When the point defect Bi<sub>Te</sub> in Ag<sub>2</sub>TeS<sub>2</sub>Se [Cc, #9] (1 out of 8) is calculated with r²SCAN, the substitution energy is -0.21 eV.
We ran PET-OMat-S (machine-learned potential) on the point defect Nb<sub>Zr</sub> in ordered Hf<sub>1.5</sub>Zr<sub>0.5</sub>Rh [P4mm, #99] (1 out of 4) and found that its substitution energy is 0.43 eV.
We ran SOGGA11 on Si substituting for Al in CuAl2O4 [I41/amd] (1 in 8) (remark: doubtful: it includes the strain energy of another functional's geometry) and found that its substitution energy is -0.16 eV.
When C substituting for N (site 4 of 4) in ZrTi2N3 [P-3m1] (1 in 24) is calculated with LDA (remark: doubtful: it includes the strain energy of another functional's geometry), the substitution energy is 2.70 eV.
When the point defect Pb<sub>Bi</sub> in YAuBi<sub>2</sub> [P4/mmm, #123] (1 out of 16) is calculated with GGA-PBEsol, the substitution energy is 0.11 eV.
When As substituting for Se in Mg2Zn2SeTe3 [Pm] (1 in 4) is calculated with PET-OMAD-S (machine-learned potential), the substitution energy is 1.42 eV.
We ran HSE on the point defect Ca<sub>Lu</sub> in LiLuPdGe [F-43m, #216] (1 out of 8) and found that its substitution energy is 0.74 eV.
We ran r2SCAN+SOC on the point defect As<sub>Si</sub> in Mn5Si3-type Y<sub>5</sub>Si<sub>3</sub> (1 out of 12) (remark: doubtful: it includes the strain energy of another functional's geometry) and found that its substitution energy is -1.43 eV.